Computed values

formula	symmetry	method	average volume per atom [Å3/atom]
ZrCuGe	#194	LDA	15.7